Simulation summary

Within r2SCAN, wurtzite-derived β-CuGaO2 (010) (O-terminated, with CuGa beneath) is found to have an ESS − EV (filled surface states) of 0.36 eV and an isotropic part of the surface stress tensor (positive for tension) of -2.2 N/m. Within r2SCAN, the (001) surface of Ca5Zn2In (space group I4/mcm) (ending in CaZn2 over 2 Ca and, on the other side, ending in 2 Ca over In) is found to have an avg. surface energy γs of 0.70 J m⁻² and an average isotropic surface stress (positive = tensile) of 0.6 N/m. Within r2SCAN, LaRhAsN (100) (space group P4/nmm) (LaRhAsN-terminated, with LaRhAsN beneath) is found to have an E_vac − EF of 2.93 eV. A Te vacancy in YCuTeS (space group P21/c) was studied in DD-RSH-CAM (remark: further charges may be stable), where its (0/2+) charge transition level above the VBM equals 0.68 eV and its (0/2+) charge transition level below the CBM equals 0.49 eV. Within r2SCAN+rVV10, CuSiF6·4H2O (001) (space group P21/c) (FH2-terminated, with FO beneath) is found to have a surface formation energy of 0.39 J m⁻². A F atom occupying a S lattice site in Zn3Se2S (space group Cc) (in the growth that favours it most) was studied in r2SCAN with HSE06 band edges, where its formation energy in the +1 charge state with the Fermi level at the valence band maximum equals -0.29 eV, its formation energy in the 0 charge state with the Fermi level at the valence band maximum equals 2.20 eV and its formation energy in the -1 charge state with the Fermi level at the valence band maximum equals 3.93 eV. MgV4O10·4H2O (101) (space group P-1) (OH-terminated, with H beneath) was studied in r2SCAN+U, where its surface formation energy equals 0.46 J m⁻². The (001) surface of Zr-Rh compound ZrRh (space group Cmcm) (ZrRh-terminated, with ZrRh beneath) was studied in r2SCAN, where its isotropic part of the surface stress tensor (positive for tension) equals 3.2 N/m. A neutral Sn vacancy in Ir3Sn7 (space group Im-3m) (site 16f at 0.16 0.16 0.16, Sn-rich) was studied in r2SCAN, where its E_f equals 0.60 eV. Within r2SCAN with HSE06 band edges, a La atom occupying a Ti lattice site in tetragonal BaTiO3 (remark: further charges may be stable; By its imaginary polar vibration the perfect crystal would distort at 0 K, and these numbers are for the undistorted form) is found to have an emission FWHM at room temperature for electron capture in charge state 0 of 0.65 eV. A N atom occupying an O lattice site in pseudowollastonite-type BaGeO3 (site 8f at 0.11 0.31 0.75) was studied in r2SCAN with HSE06 band edges (remark: further charges may be stable), where its (0/2+) charge transition level above the VBM equals 0.51 eV, its (0/2+) charge transition level below the CBM equals 4.91 eV, its acceptor ionization energy (1-/0) equals 2.36 eV and its (1-/0) charge transition level below the CBM equals 3.06 eV. BaYAuTeSe2 (001) (space group Cmcm) (terminated by half a layer of BaAuTe, with Se beneath) was studied in r2SCAN+rVV10, where its outward relaxation of surface Ba atoms relative to the slab center equals -0.76 angstrom, its outward relaxation of surface Te atoms relative to the slab center equals 0.54 angstrom and its outward relaxation of surface Au atoms relative to the slab center equals -0.48 angstrom. YCuO3 (space group Pbcm) was studied in r2SCAN, where its distance to the convex hull equals 8 meV/atom, its cohesion energy equals 5.61 eV per atom and its crystallographic density Dx equals 5.52 g cm⁻³. A neutral O vacancy (on the site with bonds of Ga 1.87, Ga 2.01, Ga 2.08, Ga 2.08 Å) in Ga2O3 (β-phase, charge 0) was studied in HSE06 (remark: this method missed its lab check), where its formation energy with respect to 1/2 O2 in the gas phase equals 4.91 eV. Within HSE06, AgSeS2O8 (10-1) (space group C2/m) (O-terminated, with 2 O beneath, from the bulk band edges) is found to have a CBM depth below vacuum of 6.33 eV. Within r2SCAN, cubic perovskite SrHfO3 (210) (HfO2-terminated, with SrO beneath and, on the other side, SrO-terminated, with HfO2 beneath) is found to have an avg. surface energy γs of 1.47 J m⁻², an ESS − EV (filled surface states) of 0.35 eV, an E_CBM − ESS (lowest unoccupied surface state) of 1.14 eV and an average isotropic surface stress (positive = tensile) of 2.0 N/m.